First-principles data

amorphous In-Zn-O with In:Zn = 1:5, O atom (bonded to 1 In and 3 Zn at 1.96 to 2.22 Å), melt-quench model no. 6, without defects by HSE06 on r2SCAN geometries (remark: such values missed their lab check; a learned potential made the glass) -> ¹⁷O quadrupolar coupling constant C_Q 2.79 MHz
amorphous 10:1:1 indium-gallium-zinc oxide, O atom (of a hydroxyl; neighbours In at 2.13 Å (which has 5 O), In at 2.16 Å (6 O); H at 0.986 Å; 0.99 Å from the defect) at interstitial H (charge -1; as a hydroxyl; nearest metals In at 2.4 Å, In at 2.5 Å, In at 2.7 Å, In at 2.9 Å and Ga at 3.2 Å) by LAK on r2SCAN geometries (remark: such values missed their lab check; a learned potential made the glass; it may ionize in a larger cell; metals trap two of the electrons, and in HSE06 such forms are almost never as stable as charge +1; includes a lasting rearrangement of the glass) -> ¹⁷O quadrupolar coupling constant C_Q -4.51 MHz, quadrupolar asymmetry parameter ηQ 0.54
amorphous In-Ga-Zn oxide (In:Ga:Zn = 1:3:2), O atom (bonded to 2 Ga and 1 Zn; 2.98 Å from the defect) at interstitial H (charge -1; as H on metal; nearest metals Zn at 1.8 Å, In at 2.0 Å, Zn at 2.6 Å, Ga at 2.8 Å and Ga at 2.9 Å) by r²SCAN (remark: such values missed their lab check; a learned potential made the glass; usually not the lowest form at this charge) -> ¹⁷O quadrupolar coupling constant C_Q 5.50 MHz, quadrupolar asymmetry parameter ηQ 0.34
amorphous In-Ga-O with In:Ga = 1:2, O atom (bonded to 1 In and 2 Ga; 3.44 Å from the defect) at interstitial H (charge +1; as a hydroxyl; nearest metals Ga at 2.4 Å, Ga at 2.4 Å, Ga at 3.0 Å, Ga at 3.1 Å and In at 3.4 Å) by r²SCAN (remark: such values missed their lab check; a learned potential made the glass) -> ¹⁷O quadrupolar coupling constant C_Q -5.12 MHz, quadrupolar asymmetry parameter ηQ 0.68